- tantalum molybdenum boride (TaMo2B2) (P4/mbm, No. 127): SG4 D(E) averaged from about 0.4 eV below to about 0.4 eV above E_F 0.456 states/eV per atom
- titanium mercury bromide (Ti2HgBr4) (C2/m, No. 12): PET-OMat-S (machine-learned potential) (remark: doubtful: it relaxed to a cell whose proportions differ from the given one's by over 8%) V/N 33.7 Å^3/atom
- Hf2S3Se (P21/m, No. 11), freestanding sheet, 3 monolayers: HSE06+D3 valence band maximum below the vacuum level 6.60 eV
- Ni6CuAgSnPb11 (Pm, No. 6): SevenNet-0 (machine-learned potential) shear modulus (VRH average) 17.94 GPa, isotropic Young's modulus in the Voigt–Reuss–Hill (VRH) scheme 49.43 GPa, largest normal-mode wavenumber at the simulation cell's Brillouin-zone center 170.6 cm⁻¹, formation energy referenced to the Pm phases of Ni6Cu2SnPb11 and Ni6Ag2SnPb11 1.854 meV atom⁻¹, Poisson's ratio (Hill) 0.378, longitudinal sound speed in the polycrystalline material 2.927 km s⁻¹